crystal; symmetry; case; method; result
monoclinic hafnium dioxide; -; pair made of F incorporated on the O sublattice and La incorporated on the Hf sublattice, charge +1, spin 1/2, on the O site with 3 Hf at a mean 2.08 Å, about C1 symmetry, nucleus: La with 6 O at 2.28 to 2.43 Å and 1 F at 2.32 Å, part of the defect, 2.35 Å from the atom with the most spin; PBEsol on HSE06 geometries; spin-up minus spin-down electron count in the atom's Voronoi cell 0.029 electrons
3C-carborundum; F-43m, #216; Ag incorporated on the Si sublattice, 3C polytype, charge -2, spin 1/2, about C3v symmetry, nucleus: Ag with 4 C at 2.15 to 2.16 Å, part of the defect, 2.16 Å from the atom with the most spin; DFT-HSE06; "spin-up minus spin-down electron count in the atom's Voronoi cell 0.189 electrons; l = 0 projected spin population in the atom's PAW sphere -0.003 electrons; p contribution to the site's PAW-sphere spin magnetisation 0.024 electrons; atomic d spin population ρ_d (PAW sphere) 0.119 electrons; f-projected spin magnetization within the atom's PAW sphere 0.001 electrons"